Computed values

a search for surface states (r2SCAN+rVV10) run on PbI2 (Cccm) (remark: may differ on a face or cut of like energy) finished: calculated energy depth to which empty surface states extend into the bandgap = 0.00 eV, calculated energy by which filled surface states extend into the bandgap = 0.00 eV, calculated energy range of the band gap covered by surface states = 0.00 eV
a search for surface states (r2SCAN+rVV10) run on Cu2HgSiTe3S (Cm) (remark: a learned potential puts a cut that couldn't be used 0.06 J/m² lower; a narrow gap among heavy atoms, without spin-orbit coupling) finished: calculated energy depth to which empty surface states extend into the bandgap = 0.00 eV, calculated energy by which filled surface states extend into the bandgap = 0.00 eV, calculated energy range of the band gap covered by surface states = 0.00 eV
a search for surface states (r2SCAN) run on yttrium arsenate (P4/nbm) finished: calculated energy depth to which empty surface states extend into the bandgap = 0.00 eV, calculated energy by which filled surface states extend into the bandgap = 0.00 eV, calculated energy range of the band gap covered by surface states = 0.00 eV
a search for surface states (r2SCAN) run on MgCdZn2Be4Te8 (P1) (remark: may differ on a face or cut of like energy) finished: calculated energy depth to which empty surface states extend into the bandgap = 0.00 eV, calculated energy range of the band gap covered by surface states = 0.00 eV
a search for surface states (r2SCAN+rVV10) run on Be3TeSe2 (Imm2) (remark: may differ on a face or cut of like energy) finished: calculated energy depth to which empty surface states extend into the bandgap = 0.21 eV, calculated energy by which filled surface states extend into the bandgap = 0.00 eV, calculated energy range of the band gap covered by surface states = 0.21 eV
a search for surface states (r2SCAN) run on ZnAl2As2Te (Pca21) finished: calculated energy depth to which empty surface states extend into the bandgap = 0.00 eV, calculated energy by which filled surface states extend into the bandgap = 0.00 eV, calculated energy range of the band gap covered by surface states = 0.00 eV
a search for surface states (r2SCAN) run on Ag2MgSiSe3S (Cm) finished: calculated energy depth to which empty surface states extend into the bandgap = 0.00 eV, calculated energy by which filled surface states extend into the bandgap = 0.00 eV, calculated energy range of the band gap covered by surface states = 0.00 eV
a search for surface states (r2SCAN+rVV10) run on CdBeTe2 (Pca21) (remark: may differ on a face or cut of like energy) finished: calculated energy depth to which empty surface states extend into the bandgap = 0.00 eV, calculated energy by which filled surface states extend into the bandgap = 0.00 eV, calculated energy range of the band gap covered by surface states = 0.00 eV
a search for surface states (r2SCAN+rVV10) run on Cd3TeSe2 (Fdd2) (remark: may differ on a face or cut of like energy) finished: calculated energy depth to which empty surface states extend into the bandgap = 0.00 eV, calculated energy by which filled surface states extend into the bandgap = 0.00 eV, calculated energy range of the band gap covered by surface states = 0.00 eV
a search for surface states (r2SCAN) run on Al3Si2As3 (Pmn2_1) finished: calculated energy depth to which empty surface states extend into the bandgap = 0.27 eV, calculated energy by which filled surface states extend into the bandgap = 0.01 eV, calculated energy range of the band gap covered by surface states = 0.28 eV
a search for surface states (r2SCAN) run on ZnInGaP4H4 (P-421m) finished: calculated energy depth to which empty surface states extend into the bandgap = 0.00 eV, calculated energy by which filled surface states extend into the bandgap = 0.00 eV, calculated energy range of the band gap covered by surface states = 0.00 eV
a search for surface states (r2SCAN+rVV10) run on Ag2ZnBe3Al2Te8 (P1) finished: calculated energy depth to which empty surface states extend into the bandgap = 0.13 eV, calculated energy by which filled surface states extend into the bandgap = 0.00 eV, calculated energy range of the band gap covered by surface states = 0.13 eV
a search for surface states (r2SCAN) run on magnesium gallium telluride MgGa2Te4 (I-4) finished: calculated energy depth to which empty surface states extend into the bandgap = 0.00 eV, calculated energy by which filled surface states extend into the bandgap = 0.58 eV, calculated energy range of the band gap covered by surface states = 0.58 eV
a search for surface states (r2SCAN) run on beryllium cadmium tin phosphide BeCdSn2P4 (I-4) (remark: may differ on a face or cut of like energy) finished: calculated energy depth to which empty surface states extend into the bandgap = 0.42 eV, calculated energy by which filled surface states extend into the bandgap = 0.07 eV, calculated energy range of the band gap covered by surface states = 0.49 eV
a search for surface states (r2SCAN) run on Cu3Ga3Si5P8S4 (C2) finished: calculated energy depth to which empty surface states extend into the bandgap = 0.35 eV, calculated energy by which filled surface states extend into the bandgap = 0.00 eV, calculated energy range of the band gap covered by surface states = 0.35 eV
a search for surface states (r2SCAN) run on black zinc diphosphide finished: calculated energy depth to which empty surface states extend into the bandgap = 0.00 eV, calculated energy by which filled surface states extend into the bandgap = 0.00 eV, calculated energy range of the band gap covered by surface states = 0.00 eV